Task: estimate the r2SCAN and HSE06 result for BaCu(SeO3)2 [Pmn21].
Answer: maximum polar LO phonon wavenumber 849 cm⁻¹

Task: estimate the DFT-r2SCAN result for Mg3Ta2O8 (magnesium tantalum oxide) [Cmce] (temperature: 600 K).
Answer: median free path ℓ of the phonons that carry heat 34 nm, median heat-carrier speed 3.1 km s⁻¹ and median lifetime of heat-carrying phonons 9.5 ps

Q: What does PBEsol on HSE06 bands+SOC give for electrons in CuBSeS [Cc]?
A: The ħω_max is 81 meV.

Q: What does DFT-r2SCAN give for BaNdGaO4 (barium neodymium gallium oxide) [P212121] (temperature: 300 K)?
A: The κL ∥ a (within one 100 nm grain) is 2.1 W/mK, the b-axis lattice thermal conductivity of a single 100 nm grain is 2.0 W/mK and the κL along c in a single 100 nm grain is 2.0 W/mK.

Q: What does DFT-r2SCAN give for Cu2CdGeSeS3 [Cm]?
A: The mean on-site force constant Φii of Cu is 60 N/m, the mean on-site force constant Φii of Cd is 89 N/m, the mean on-site force constant Φii of Ge is 218 N/m, the mean on-site force constant Φii of Se is 139 N/m and the mean on-site force constant Φii of S is 147 N/m.

Task: estimate the r2SCAN+SOC result for p-type transport in zinc oxysulphate [P21/m].
Answer: thermopower at 900 K for a doping level of 1e+18 cm⁻³ 742 uV/K, thermopower at 900 K for a doping level of 1e+19 cm⁻³ 544 uV/K, thermopower at 900 K for a doping level of 1e+20 cm⁻³ 346 uV/K and thermopower at 900 K for a doping level of 1e+21 cm⁻³ 154 uV/K

Task: estimate the DFT-r2SCAN result for Be5Te3Se2 [I-4m2].
Answer: second-order elastic constant C11 137 GPa, second-order elastic constant C12 20.1 GPa, second-order elastic constant C13 43.4 GPa, second-order elastic constant C33 110 GPa, second-order elastic constant C44 57.5 GPa and second-order elastic constant C66 35.5 GPa

Task: estimate the HSE06+SOC result for p-type transport in Y2Cu2O2TeSe [P4mm].
Answer: largest ratio of power factor to scattering time at 300 K 38 ×10¹⁰ W/(m K² s), largest ratio of power factor to scattering time at 600 K 73 ×10¹⁰ W/(m K² s) and largest ratio of power factor to scattering time at 900 K 95 ×10¹⁰ W/(m K² s)

Task: estimate the r2SCAN+rVV10 and r2SCAN result for Ag2CdSnSeS3 [Cm].
Answer: peak electromechanical coupling k² of the shear thickness mode 6.4 %, largest effective e31 of a substrate-clamped film 0.41 C/m² and (e31,f²/ε)_max 1.8 GPa

Q: What does DFT-r2SCAN give for Ba3SrN2F2 [Cm]?
A: The volume per atom is 21.9 Å3/atom.

Q: What does DFT-r2SCAN give for hexagonal pentamolybdenum trisilicide?
A: The ħω_ph at 50% of cumulative ρ(77 K) is 16 meV.

Q: What does HSE06+SOC give for Ba2GeTe2S2 [P21/m]?
A: The intrinsic σ/τ at 900 K is 0.00048 ×10¹⁸ per Ω m s.

Task: estimate the DFT-r2SCAN result for GaPOSe3 [P1] (remark: signs depend on the cell's orientation).
Answer: piezoelectric stress coefficient e31 0.09 C/m², piezoelectric stress coefficient e32 -0.14 C/m², piezoelectric stress coefficient e33 -0.07 C/m², piezoelectric stress coefficient e34 -0.02 C/m², piezoelectric stress coefficient e35 0.05 C/m² and piezoelectric stress coefficient e36 0.11 C/m²

Q: What does DFT-r2SCAN give for Ba4AgCuO6 (barium silver copper oxide) [Cmcm] (temperature: 300 K)?
A: The 3rd-order/2nd-order force ratio in percent for thermal displacements with classical statistics is 19, the percent 4-phonon contribution to τ⁻¹ of heat-carrying phonons is 6 and the Wigner coherence term as a percentage of total κL is 9.

Task: estimate the DFT-r2SCAN result for CsNdO2 (cesium neodymium oxide) [P63/mmc].
Answer: rms atomic displacement of cesium per Cartesian direction at 298 K 0.109 angstrom, rms atomic displacement of neodymium per Cartesian direction at 298 K 0.076 angstrom and rms atomic displacement of oxygen per Cartesian direction at 298 K 0.092 angstrom

Q: What does r2SCAN+rVV10 give for orthorhombic plumbous bromide?
A: The phonon free energy Fph(50 K) is 13 meV per atom, the phonon free energy Fph(100 K) is 3 meV per atom, the phonon free energy Fph(200 K) is -33 meV per atom, the phonon free energy Fph(298 K) is -81 meV per atom, the phonon free energy Fph(600 K) is -272 meV per atom and the phonon free energy Fph(1000 K) is -587 meV per atom.